aqueous-phase [Hf(NO3)(OH)(H2O)5]2+, dodecahedral, singlet, ligand bound by 2 O; ligand, in any protonation state: nitrate / ωB97M-V/SMD//B3LYP-D4 with no outer waters / lowest Wiberg bond order from Hf to the ligand's O: 0.31 / highest Wiberg bond order from Hf to the ligand's O: 0.38 / Wiberg bond order of the Hf–hydroxide bond: 0.94 / lowest Wiberg index between hafnium and an aqua ligand: 0.33 / highest Wiberg bond index (WBI) between Hf and a coordinated water molecule: 0.41
uncharged aqueous species [Hf(HO2)2(OH)2(H2O)2], distorted pentagonal bipyramidal, singlet, ligand bound by 2 O and 1 OH, protonated at O and coordinated O; ligand, in any protonation state: peroxide / ωB97M-V/SMD//B3LYP-D4 with no outer waters / lowest Wiberg bond order from Hf to the ligand's O: 0.58 / highest Wiberg bond order from Hf to the ligand's O: 0.61 / Wiberg bond order from Hf to the ligand's OH: 0.29 / Wiberg bond order of the Hf–hydroxide bond: 0.79 / Wiberg index of the hafnium–water bond: 0.31